Simulation summary

Sc<sub>3</sub>Zn<sub>3</sub>N (space group Fd-3m, #227) by r2SCAN -> small-sphere absorption in water over the 400–700 nm range 20 μm²/μm³, small-sphere absorption in water over the 700–1350 nm range 4.7 μm²/μm³
CaIr2SiAs (space group P4/nmm) by r2SCAN -> small-sphere absorption in water over the 400–700 nm range 18 μm²/μm³, small-sphere absorption in water over the 700–1350 nm range 6.4 μm²/μm³